First-principles data

With r2SCAN+rVV10, we obtain for Rb3AuBi2 (space group #15) a ⟨V_Bader⟩(Rb) of 30.5 Å³, a ⟨V_Bader⟩(Au) of 38.2 Å³ and a ⟨V_Bader⟩(Bi) of 52.6 Å³.